Simulation summary

Task: estimate the r2SCAN result for CaH₂ [Fm3̄m] (temperature: 300).
Answer: r2SCAN BTE lattice thermal conductivity along c at 300 K 22.16 W/(m K)